Crystal, Symmetry, Functional, Average on-site force constant of Li [N/m], Average on-site force constant of Zr [N/m], Average on-site force constant of Se [N/m]
LiZrSe2, "P-3m1, No. 164", r2SCAN, 24, 120, 117